[DFT (r2SCAN)] an O vacancy near the interface of Al2SiO5 on GaN(0001), 0.8 Å into the amorphous Al2SiO5 from interface 1, the Ga face, (0001), of GaN against Al2SiO5, total charge 0, reaction: the O vacancy + H2 → 2 H on its cations (remark: one path at one site in one model; the reactants have a lower arrangement; not checked against measurements): EIS relative to neutral site + H2(g) = 0.93 eV